Computed values

According to r²SCAN+rVV10, a surface Si atom (bonded to 3 N, and to F of the adsorbate; 1.4 Å below the adsorbate-free surface's top heavy atom) beside reacted XeF2 (split into Xe (with no bond to the surface), F (with no bond to the surface) and F (on Si)) on β-Si3N4 (0001) facet functionalized with NH2 at 6.0/nm² and NH at 6.0/nm² (coverage 0.67 per nm²) (remark: other products may be lower) has a smallest bond length d(Si–N) of 1.71 Å, a max. Si-N bond distance of 1.75 Å and a Si–F bond length to the adsorbate of 1.64 Å.